With hybrid DFT (HSE06), we obtain for Cd on Ag's site in RbAg3S2 in C2/m (site 4i at 0.4 0 0.35) a transition level above valence band (+1/0) of 1.12 eV and a transition level below conduction band (+1/0) of 0.02 eV.
Calculations on a magnesium substitutional on scandium in Sc₄Ba₃O₉ in R3̄m, #166 (multiplicity 6, Wyckoff letter c, fractional position 0, 0, 0.28) with r2SCAN with HSE06 band edges yield a zero phonon line (electron capture at charge 0) of 4.18 eV, a relaxation energy (electron capture at charge 0) of 1.33 eV, a mean phonon energy (electron capture at charge 0) of 55 meV, a lower bound on the Huang Rhys factor (electron capture at charge 0) of 24.4, a classical barrier to nonradiative capture (electron capture at charge 0) of 1.52 eV and an emission peak if radiative (electron capture at charge 0) of 2.85 eV.
With DFT (r2SCAN), we obtain for HfScSb (101) in P4/nmm, #129 (Sb termination above Hf) a tensile surface stress averaged over directions of 1.8 N/m.
With r2SCAN with HSE06 band edges, we obtain for hydrogen in an interstitial position in antiperovskite Na₃OCl (under the most favorable growth conditions for the defect) a formation energy with Fermi level in mid gap of 0.00 eV.
Calculations on C on Si's site next to a vacancy of Si in beta-Si3N4 in P63/m with hybrid DFT (HSE06) (remark: C_Si–v_Si(+2) can rearrange into a lower defect; the host may rearrange around C_Si–v_Si(+2); C_Si–v_Si can rearrange into a lower defect) yield a net spin moment (charge +2) of 2 μB.
Calculations on GaSr₆N in C2/m, #12 with r2SCAN+rVV10 yield a net magnetic moment of 0.21 μB/atom.
With hybrid DFT (HSE06), we obtain for cubic NiRbF₃ (210) in Pm3̄m, #221 (half a layer of RbF termination above NiF₂, from the bulk band edges) an electron affinity of 1.16 eV.
With r2SCAN+rVV10 with HSE06 band edges, we obtain for a selenium-on-bromine antisite defect in InBa₃Se₄Br in I4/mcm, #140 a zero phonon line (electron capture at charge 0) of 2.41 eV, a relaxation energy (electron capture at charge 0) of 0.61 eV, a mean phonon energy (electron capture at charge 0) of 12 meV, a lower bound on the Huang Rhys factor (electron capture at charge 0) of 49.7, a classical barrier to nonradiative capture (electron capture at charge 0) of 1.34 eV and an emission peak if radiative (electron capture at charge 0) of 1.80 eV.
Calculations on the (010) surface of La3WO7 in P21/m (ending in La2O3 over 2 O and, on the other side, ending in 2 O over LaW) with r2SCAN+U yield a mean surface energy of 1.14 J/m² and a mean tensile surface stress averaged over directions of -0.1 N/m.
With r2SCAN+rVV10 with HSE06 band edges, we obtain for a selenium self-interstitial in wurtzite CdSe in P6₃mc, #186 (under the most favorable growth conditions for the defect) a formation energy with Fermi level at valence band top (charge +2) of 1.01 eV, a formation energy with Fermi level at valence band top (charge +1) of 1.00 eV, a formation energy with Fermi level at valence band top (charge 0) of 1.45 eV, a formation energy with Fermi level at valence band top (charge -1) of 3.83 eV and a formation energy with Fermi level at valence band top (charge -2) of 5.27 eV.
Calculations on body-centered cubic Na (100) (Na termination above Na) with DFT (r2SCAN) yield a tensile surface stress averaged over directions of 0.3 N/m.
With r2SCAN with HSE06 band edges, we obtain for a silicon substitutional on aluminum in α-AlAsO₄ a unpaired electrons (charge +1) of 0.00, a unpaired electrons (charge 0) of 1 and a unpaired electrons (charge -1) of 0.00.